Simulation summary

compound & symmetry & theory & remark & energy of mixing from LiSrAs and LiSrP in the Pnma structure [meV/atom] \\
\hline
Li2Sr2AsP & Pmc21 & LDA & doubtful: it includes the strain energy of another functional's geometry & 2.811 \\
Li$_{4}$Sr$_{4}$As$_{3}$P & Pm, #6 & LDA & doubtful: it includes the strain energy of another functional's geometry & 1.795 \\